According to vdW-DF2, a neutral missing Ti atom in GaNi2Ti (P4/mmm, no. 123) (32-atom cell) has a mean density of states in a window of roughly ±0.4 eV centred on E_F of 0.785 states/eV per atom.
According to DFT-r2SCAN, Mg substituting for Ta in Ta2O5 (Cmmm) (1 in 8) has a cell parameter a of 3.849 Å, a cell length b of 12.99 Å, a cell length c of 3.901 Å, an average nearest-neighbor distance at the 6-coordinate dopant site of 2.053 Å and a change in average atomic volume of 1.042 %.
According to DFT-r2SCAN, the (100) surface of In2Ga3As3Sb2 (Imm2) (8.5 Å film) has a specific surface energy of 0.50 J/m².
According to DFT-HSE06, a neutral missing Ba atom in Ba2Li3N4Nb (C2/c, no. 15) (60-atom cell) has a computed largest E_g near the Fermi energy of 2.520 eV, a net magnetic moment of the simulation cell (spin only) of 2 μB and a largest local magnetic moment (spin contribution) of 0.485 μB.
At the DFT-HSE06 level, a slab cut parallel to the (010) plane of NbW (about 11 Å thick ({100} on the underlying cubic axes), with Ta for the outermost W) shows a work function of 3.90 eV.
At the PET-OMat-S (machine-learned potential) level, AlC2HfNb2 (P63/mmc, no. 194) shows a G_VRH of 124.7 GPa, a VRH-averaged elastic modulus E of 305.3 GPa, an elastic stiffness coefficient c11 of 339.1 GPa, an elastic stiffness coefficient c12 of 95.93 GPa, an elastic stiffness coefficient c13 of 119.0 GPa and an elastic stiffness coefficient c33 of 313.9 GPa.
At the r2SCAN+rVV10 level, a (110)-oriented Fe2Ni5 surface (C2/c, no. 15) (8.0 Å film) shows a work function of 4.60 eV.
According to DFT-HSE06, Ga3NbZr4 (I4/mcm, no. 140) has an average volume per atom of 19.2 A^3/atom.
At the DFT-PBEsol level, a (100)-oriented Co5TaV2 surface (I4/mmm, no. 139) (7.2 Å film) shows a mean density of states in a window of roughly ±0.2 eV centred on E_F of 1.455 states/eV per atom.
According to MACE-MPA-0 (machine-learned potential), a neutral missing Pt atom in GaPt2Ti3 (P4/mmm, no. 123) (24-atom cell, from the pure elements) has a formation energy E_f of 3.01 eV.
At the BEEF-vdW level, a (110)-oriented InNb2Ru3 surface (P4/mmm, no. 123) (6.7 Å film) shows a mean density of states in a window of roughly ±0.2 eV centred on E_F of 0.659 states/eV per atom.
According to HSE12, Au substituting for Rh in IrRhNi2 (I-4m2) (1 in 9) has a mean density of states in a window of roughly ±0.4 eV centred on E_F of 0.625 states/eV per atom.
According to PET-MAD-S 1.6 (machine-learned potential), WZnAl2 (I-4m2) has a formation enthalpy of -0.11 eV per atom.
According to DFT-r2SCAN, substitutional Hf on the Zr site (next to 4 Al, 4 Pd and 4 Zr) in AlPd2Zr3 (P4/mmm, no. 123) (1 in 12) has a mean density of states in a window of roughly ±0.4 eV centred on E_F of 0.854 states/eV per atom.
At the DFT-HSE06 level, substitutional Mn on the Hf site in HfPTi (P31m, no. 157) (1 in 9) shows a mean density of states in a window of roughly ±0.4 eV centred on E_F of 0.491 states/eV per atom, a spin polarization near the Fermi level of -1.10 %, a net magnetic moment of the simulation cell (spin only) of 3.902 μB and a largest local magnetic moment (spin contribution) of 4.193 μB.
At the AM05 level, the (11-20) surface of Ga4AlP5 (R3m) (3.8 Å film) shows an electron affinity χ of 3.57 eV.